Computed values

tetragonal Co2GaAl(001) slab (P4/mmm) | r²SCAN | surface formation energy: 2.51 J m-2
L21 CeCu2In(111) slab | r²SCAN | surface formation energy: 1.17 J m-2
tetragonal YB4(201) slab (P4/mbm) | r²SCAN+rVV10 | surface formation energy: 2.39 J m-2
GdYAl4 (F-43m), (210) surface | r²SCAN | surface formation energy: 1.46 J m-2
orthorhombic Sm3Pd2Ge3(001) slab (Cmcm) | r²SCAN | surface formation energy: 1.10 J m-2
tetragonal CaCoAsH(103) slab (P4/nmm) | r²SCAN | surface formation energy: 0.98 J m-2
Hf2CuSi4 (Cmcm), (150) surface | PBEsol | surface formation energy: 2.03 J m-2
monoclinic BeGeAsP(100) slab (Cc) | r²SCAN+rVV10 (remark: may be polar) | surface formation energy: 1.36 J m-2